Computed values

Calculations on an atomically thin sheet of HfSeTe in Pm, no. 6 (1 layer) with r2SCAN+D3(BJ) yield an E_vac − E_F of 4.92 eV.
Calculations on substitutional niobium on the titanium site in Ti₃Rh₂In₃ in P6̄2m, no. 189 (1 in 9) with DFT (r2SCAN) yield an energy of substitution of 0.84 eV.
With DFT (r2SCAN), we obtain for a (101̄0)-oriented surface of RhB in P6₃/mmc, no. 194 (8.7 Å film) a density of states within about 0.2 eV of the Fermi energy of 0.215 states/eV per atom.
Calculations on SrCaSi in P31m, no. 157 with B1WC (remark: doubtful) yield a calculated largest energy gap near the Fermi level of 0.289 eV and a calculated gap between the highest occupied and lowest unoccupied levels of 0.289 eV.
Calculations on substitutional magnesium on the zinc site (site 1 of 2) in ordered Cd₀.₄Zn₀.₆O in R3̄m, no. 166 (1 in 12) with DFT (r2SCAN) yield an energy of substitution of -2.84 eV.
Calculations on a (110)-oriented surface of Pt₅Ge in C2/m, no. 12 (4.5 Å film) with DFT (r2SCAN) yield a mean NN distance of 2.529 angstrom, a vertical distance between the film's topmost and bottommost nuclei of 2.665 angstrom and a shortest interatomic distance of 2.504 angstrom.
Calculations on a (010)-oriented surface of Ba₂HfOS₃ in Immm, no. 71 (7.5 Å film) with hybrid DFT (HSE06) yield a mean NN distance of 2.583 angstrom, a vertical distance between the film's topmost and bottommost nuclei of 5.237 angstrom and a shortest interatomic distance of 2.065 angstrom.
With hybrid DFT (HSE06), we obtain for substitutional cobalt on the iron site in D019 Fe₃Ge in P6₃/mmc, no. 194 (1 in 18) a density of states within about 0.4 eV of the Fermi energy of 0.338 states/eV per atom, a degree of spin polarisation around E_F of -24.96 %, a total spin moment m_s of the cell of 47.81 μ_B and a maximum site-projected spin moment of 2.921 μ_B.
Calculations on Ga substituting for Pt in CrPt4PdP in P4/mmm (1 in 16) with DFT-PBEsol yield an energy of substitution of 0.29 eV.
Calculations on a neutral tellurium vacancy in Ga₂Se₂Te in Cc, no. 9 (40-atom cell, from the pure elements) with DFT-PBEsol yield a defect formation enthalpy ΔH_f of 2.11 eV.
With MACE-MPA-0 (machine-learned potential), we obtain for a neutral scandium-on-yttrium antisite (site 2 of 4) in Y₅Sc₃ in P4mm, no. 99 (32-atom cell, Y-rich) a defect formation enthalpy ΔH_f of -0.08 eV.
With DFT (r2SCAN), we obtain for substitutional magnesium on the bismuth site (8-fold site) in CaRhBi₂ in P4/nmm, no. 129 (1 in 16) a density of states within about 0.4 eV of the Fermi energy of 0.557 states/eV per atom.
Calculations on Ag2Al2STe3 in P1 with EV93 yield a m_e* of 0.19 mₑ.
Calculations on a (001)-oriented surface of scheelite-type BaWO₄ in I4₁/a, no. 88 (12.5 Å film) with HSE06@PBE yield a calculated E_g of 6.35 eV.
With rVV10, we obtain for the (100) surface of PtTe5 in P2/m (15.3 Å film) an E_vac − E_F of 4.92 eV.
With optB88-vdW, we obtain for a thin film exposing the (110) face of YPdNiIn (about 9 Å thick, with Pb for the outermost In) an E_vac − E_F of 3.53 eV.
Calculations on LiMnPt₂Sn₂ in P4̄m2, no. 115 with DFT (r2SCAN) yield a cell volume per atom of 19.8 Å³/atom.
Calculations on a (100)-oriented surface of Pb₄SnSSe₄ in I4/m, no. 87 (9.5 Å film) with DFT (LDA) yield a calculated E_g of 0.86 eV.
With hybrid DFT (HSE06), we obtain for a (0001)-oriented surface of Fr₂RbSb in P6₃/mmc, no. 194 (12.0 Å film) a calculated E_g of 0.46 eV.
With DFT (r2SCAN), we obtain for substitutional iodine on the tellurium site in ordered PbS₀.₅Se₀.₂₅Te₀.₂₅ in Pmm2, no. 25 (1 in 4) a lattice constant a of 4.342 angstrom, a cell length b of 6.219 angstrom, a c-axis lattice parameter of 8.848 angstrom, an average nearest-neighbor distance at the 6-coordinate dopant site of 3.307 angstrom and a ΔV_atom/V_atom of 0.468 %.
Calculations on InAlGaSe3 in Cm with PET-OMAD-S+D3(BJ) (machine-learned potential) yield a shear modulus (VRH average) of 18.11 GPa, a Hill-averaged Young's modulus of 45.83 GPa, a highest Gamma-point phonon wavenumber of the calculated cell of 387.8 cm⁻¹, a mixing enthalpy with respect to C2/m InGa₂Se₃ and C2/m InAl₂Se₃ of -3.881 meV per atom and a Poisson's ratio (Hill) of 0.265.
Calculations on a neutral germanium-on-ruthenium antisite in ordered RuGe₀.₅Si₀.₅ in Fm3̄m, no. 225 (32-atom cell) with OFR2 yield a density of states within about 0.4 eV of the Fermi energy of 0.307 states/eV per atom.
With r2SCAN+rVV10+SOC, we obtain for substitutional lead on the indium site in Ti₄InN in P2₁/m, no. 11 (1 in 4) (remark: doubtful: it includes the strain energy of another functional's geometry) an energy of substitution of 0.56 eV.
Calculations on a neutral zirconium vacancy in YSc₂ZrSb₂ in I4mm, no. 107 (30-atom cell) with DFT-PBEsol yield a density of states within about 0.4 eV of the Fermi energy of 1.091 states/eV per atom.